| crystal | space group | case | theory | remark | result |
|---|---|---|---|---|---|
| gaseous iPr-amd⁻ | - | singlet, anion of: the neutral radical of the N,N'-diisopropylacetamidinato ligand | ωB97X-D3(BJ) | - | minimum bond length d_min(C–H) 1.098 Å; max. C-H bond distance 1.113 Å; length of the C-C bond 1.535 Å; minimum bond length d_min(C–N) 1.324 Å; max. C-N bond distance 1.449 Å |
| MoO2Cl2 adsorbed on Mo(110) | - | - | rev-vdW-DF2 | - | change in zero-point vibrational energy (ZPVE) upon adsorption -0.01 eV; net Bader charge of the adsorbate -2.43 e; adsorption-induced work function shift Δφ for a surface area of 1.12 nm² per adsorbate -0.25 eV; highest harmonic wavenumber of the adsorbate 519 cm⁻¹ |
| dimerized Si(100)-(2×1) with one terminal Si-F bond per dimer atom | - | etch step (*Si)2(*SiF)SiF + HF(g) → (*Si)2SiF2 + *SiHF (HF breaking the Si-Si dimer bond; biaxially strained by +2%), cell area 1.23 nm² | r2SCAN+rVV10 | - | Si-F distance at the transition state (a bond that the reaction forms) 1.96 Å; Si-H distance at the transition state (a bond that the reaction forms) 2.12 Å; scissile F–H bond length in the transition structure 1.00 Å; scissile Si–Si bond length in the transition-state geometry 3.00 Å; lower limit on the imaginary-mode frequency νi at the saddle point 384 cm⁻¹ |
| decomposition of adsorbed SiI3N(C(CH3)(NCH3))(CH3) to adsorbed Me-amd and SiI3 on Ni-terminated δ-phase Ni2Si(100) (lattice parameters b < a < c) | - | Me-amd: N,N'-dimethylacetamidinate | rev-vdW-DF2 | not checked against measurements; a lower, chelated state may have been missed | reaction energy with each species adsorbed separately -1.75 eV |
| OH-terminated amorphous SiO2 (4.1 OH nm⁻²) | - | tricarbonyl(cycloheptatriene)molybdenum adsorbed on a full inhibitor layer of butylphosphonic acid (bound by BuPO3H2 + OH* → PC4H10O3* + H2O; 3.4 per nm²), less one molecule per cell,, surface cell area 1.45 nm² | HSE06-D3(BJ)//r2SCAN+rVV10 | not checked against measurements; one patch of a glass that a learned potential made; the slab has a lower form | molecular ΔE_ads (negative for binding) -0.71 eV |
| W | #229 | freestanding 1.35-nm-thick (110)-oriented thin film, 6-layer slab at 300 K, current in the [1-1-1] direction | r2SCAN | not checked against measurements | ballistic-limit G/W (chemical potential shift Δμ = -0.2 eV) 18.7 G₀/nm; ballistic-limit G/W (chemical potential shift Δμ = -0.1 eV) 18.4 G₀/nm; ballistic-limit G/W (chemical potential shift Δμ = +0.1 eV) 19.5 G₀/nm; ballistic-limit G/W (chemical potential shift Δμ = +0.2 eV) 21.3 G₀/nm |
| organosilicate glass (SiCOH) with CH3/Si = 1/3 (Si30C10O55H30 model) | - | one CO2 molecule | rev-vdW-DF2 on r2SCAN+rVV10 geometries | not checked against measurements; the glass is a bond-switching model; in some cells one of the path's saddles is unconfirmed, so the barrier may be too low | permeation energy barrier ΔE_perm (top of the easiest pathway through the glass, with the free gas as zero), median value for 5 cells 0.38 eV; median of ETS − E_min for diffusion over 5 cells (TS: highest point of the easiest path through the glass, min: lowest-energy site) 0.73 eV |
| cubic ZnSe | - | substitutional Ru on the Zn site (RuZn) | r2SCAN | this charge state isn't settled | net atomic charge of Ru from Bader analysis, defect charge state 0 0.48 e |
| pair of neutral Fe and Mo atoms in vacuum | - | for the lowest state found, signed by the polarity of the molybdenum end | scalar-relativistic r2SCAN | - | net electric dipole at a pair distance of 2 Å 1.08 D |
| Al | #225 | open ledge with line direction [11-2] on the (111)-oriented surface, one atomic layer in height, derived from (465) without reconstruction, steps separated by terraces of width 14.2 Å | LDA on rescaled PBEsol geometries | such dipoles came out smaller than the few measured ones | step-induced dipole moment μ per edge repeat (μ > 0 lowers the work function) -0.106 D |
| zincblende GeSi | - | interstitial Mg atom (Mg_i), ordered host, 1×10²⁰ defects per cm³ in charge state +2, excluding free-carrier scattering | HSE06 (partly with r2SCAN force constants) + T-matrix and Boltzmann transport | the same calculation in r2SCAN missed its lab check on dopants that give free carriers; the real, disordered material conducts heat much less well | average phonon-defect scattering rate at 0.5 THz due to force-constant changes only 0.0013 ns⁻¹; average phonon-defect scattering rate at 1 THz due to force-constant changes only 0.026 ns⁻¹; average phonon-defect scattering rate at 1.5 THz due to force-constant changes only 0.18 ns⁻¹; average phonon-defect scattering rate at 2 THz due to force-constant changes only 0.95 ns⁻¹; average phonon-defect scattering rate at 3 THz due to force-constant changes only 25 ns⁻¹; average phonon-defect scattering rate at 4 THz due to force-constant changes only 57 ns⁻¹ |
| 4H-SiC | - | substitutional W on the Si site (WSi), ground-state structure at each charge state q | r2SCAN | not checked against measurements | minimum eigenvalue of the elastic dipole tensor P(q = +2), electron chemical potential at the VBM (positive for a defect that expands the host) -1.1 eV; middle of the three eigenvalues of the elastic dipole P, charge state q = +2, Fermi level pinned at the VBM, P > 0 for expansion 12.8 eV; highest elastic dipole principal value for the defect with charge +2, Fermi level at the top of the valence band (expansion positive) 12.8 eV |
| ligand-loss step on Al/Co-terminated CoAl(110) (Co(CH3N(CH2)CH2CH2N(CH3)CH3)Cl2* → CoCl2* + CH3N(CH2)CH2CH2N(CH3)CH3*) | - | - | harmonic transition-state theory on RPBE//rev-vdW-DF2 | the barrier may be too low, as DFT didn't follow the whole path | base-10 logarithm of the forward reaction rate constant in s⁻¹ at 200 °C 4.8; base-10 logarithm of the forward reaction rate constant in s⁻¹ at 300 °C 6.3; base-10 logarithm of the forward reaction rate constant in s⁻¹ at 400 °C 7.3; log₁₀(k_−1/s⁻¹), reverse step, per site with θ = 1 for each reacting adsorbate, T = 300 °C 5.4 |
| Ir deposition on the (111) face of Ir via thermal ALD half-cycles of Ir(acac)3 and NH3 | - | doses: 10 Pa for 2 s then 100 Pa for 10 s, with 5 s purges, acac: acetylacetonate | a mean-field microkinetic model on rev-vdW-DF2 (worse than guessing on published processes) | this model missed its lab check; the model has no sink for the precursor's carbon, so any that stays limits growth; self-limited growth | net GPC (Ir, 400 °C) 0.66 atoms/nm² |
| reaction TeH(NCO)(g) + e⁻ → Te(NCO)⁻(g) + H(g) | - | - | ωB97M-V//ωB97X-D3(BJ) | not checked against measurements | 0 K thermochemical threshold energy 0.09 eV |
| an isolated pair of neutral Mg and Ag atoms | - | lowest electronic state found | scalar-relativistic r2SCAN | - | excitation energy from the lowest to the next electron configuration found at 0.3 Å 0.77 eV; excitation energy from the lowest to the next electron configuration found at 0.35 Å 0.65 eV; excitation energy from the lowest to the next electron configuration found at 0.5 Å 0.70 eV; excitation energy from the lowest to the next electron configuration found at 0.7 Å 0.01 eV; excitation energy from the lowest to the next electron configuration found at 0.8 Å 0.80 eV; excitation energy from the lowest to the next electron configuration found at 0.9 Å 0.96 eV |
| decomposition of surface-bound CCO to surface-bound C2 and oxygen adatom on Ru(10-11) | - | - | r2SCAN+rVV10//rev-vdW-DF2 | not checked against measurements | reaction energy with each species adsorbed separately -0.36 eV |
| Cu (111), bare | - | reaction TaCl5 → TaCl4* + Cl*, surface cell area 0.88 nm² | RPBE//r2SCAN+rVV10 | not checked against measurements | reaction energy with the products still adsorbed and the surface annealed, referenced to the separated reactants 0.60 eV |
| a free-standing (001) film of 6 cation layers cut from polar orthorhombic (Pca21) HfO2 | - | polar axis c, with 1 × (Cl⁻ added on the positive face and H⁺ added on the negative face) per 26 Å² cell | r2SCAN+rVV10 | not checked against measurements | relative change in interlayer spacing from the bulk value for cation layers 1 and 2 (layer 1 at the positive face of the polarisation) -6.6 %; relative change in interlayer spacing from the bulk value for cation layers 2 and 3 (layer 1 at the positive face of the polarisation) -1.0 %; relative change in interlayer spacing from the bulk value for cation layers 3 and 4 (layer 1 at the positive face of the polarisation) -0.7 %; relative change in interlayer spacing from the bulk value for cation layers 4 and 5 (layer 1 at the positive face of the polarisation) 0.4 %; relative change in interlayer spacing from the bulk value for cation layers 5 and 6 (layer 1 at the positive face of the polarisation) -1.3 % |
| TaC | #225 | N bound to the C vacancy | PBEsol on rescaled r2SCAN geometries | not checked against measurements | base-10 logarithm of the number of vacancies per host atom needed to bind half of the nitrogen atoms at 100 °C -70.7; base-10 logarithm of the number of vacancies per host atom needed to bind half of the nitrogen atoms at 400 °C -39.1; base-10 logarithm of the number of vacancies per host atom needed to bind half of the nitrogen atoms at 800 °C -24.6 |
| gas-phase dissociative electron attachment e⁻ + CaMe → Ca + CH3⁻ | - | - | PBE0-D3(BJ)//ωB97X-D3(BJ) | not checked against measurements | 0 K thermochemical threshold energy 1.66 eV |
| amorphous Al2O3 with a surface OH density of 7.2 nm⁻² | - | O atom (bonded to S, and to Al of the surface) of intact adsorbed MeSO3H, adsorption density 0.90 nm⁻² | PBEsol ΔSCF on r2SCAN+rVV10 geometries | its lab check passed, but had no case like this; one small patch, and a learned potential made the glass; the surface is metastable, as it has a lower form; at best metastable, as a reacted form is lower | O 1s core-level binding energy (CLBE, from the surface's pre-adsorption vacuum level, aligned to one measured peak) 538.11 eV; ΔEB(O 1s) relative to the substrate line 2.06 eV |
| pristine rutile TiO2(110) | - | etch step CH3Cl(g) → CH3 (on 1 O) + Cl (on 1 Ti) (CH3Cl breaking its C-Cl bond), 1.15 nm² supercell | ωB97M-V//r2SCAN+rVV10 | not checked against measurements; sensitive to the slab's thickness | E(TS) − E(adsorbed state) 1.91 eV; transition-state energy relative to the separated reactants 1.20 eV; transition-state energy relative to the final state, ETS − EFS 2.60 eV; largest cumulative energy rise between any state and a later one on the reaction pathway 1.91 eV |
| fluorine interstitial solute in the (103)[010] symmetric tilt grain boundary of MoSi2 with the C11b structure | - | most stable interstitial segregation site, A = 0.99 nm² per solute atom | r2SCAN | not checked against measurements | segregation energy relative to an interstitial site in bulk MoSi2 (negative = favourable) -1.62 eV |